Computed values

hydroxylated monoclinic HfO$_2$ ($\bar{1}$11) facet with 2.3 terminal OH and 2.3 μ-OH groups per nm², Cl atom (bonded to Hf of the surface; accepting an H bond from O) of reacted SiMeCl3 (split into CH3Cl2Si (on Hf and O) and Cl (on Hf)), coverage = 0.76/nm2 by PBEsol ΔSCF on r2SCAN+rVV10 geometries (remark: not checked against measurements; other products may be lower) => core-level Cl 2p3/2 binding-energy shift (relative to Cl bonded to Si in gaseous SiMeCl3) -3.31 eV